Calculations on an O atom (neighbours Ga at 1.86 Å (which has 4 O), Zn at 2.02 Å (4 O), In at 2.19 Å (5 O), In at 2.26 Å (6 O); 2.57 Å from the defect) at an O vacancy (charge 0; the missing O was bonded to 2 In, 1 Ga and 1 Zn; nearest metals In at 2.1 Å, Zn at 2.2 Å, In at 2.3 Å, Ga at 2.4 Å and Zn at 3.3 Å) in a-InGaZnO4 with HSE06 ΔSCF on r2SCAN geometries (remark: not checked against measurements; a learned potential made the glass) yield an O 1s core-level binding energy shift relative to the O average in the defect-free film of 1.04 eV.